Calculated properties

- aluminum nitride, Mg–Ti defect pair (Mg_Al–Ti_Al), charge +1, spin 1/2, about Cs symmetry, nucleus: Al with 4 N at 1.87 to 1.91 Å, 1.91 Å from the atom with the most spin: HSE06 quadrupole coupling constant CQ(²⁷Al) 5.71 MHz, asymmetry parameter η 0.23, Voronoi spin population of the atom -0.002 electrons, PAW-sphere s spin population of the atom -0.003 electrons, l = 1 component of the spin population in the atom's PAW sphere -0.004 electrons, Nd↑ − Nd↓ in the atom's PAW sphere 0.004 electrons